First-principles data

According to LDA, the V_La^{0} defect (14-fold site) in lanthanum cobalt telluride La6CoTe2 [P31m] (27 atoms/cell) has a density of states within about 0.4 eV of the Fermi energy of 1.052 states/eV per atom.